We ran r2SCAN on La6RhPt2 [No. 14] and found that its formation energy is -0.79 eV/atom.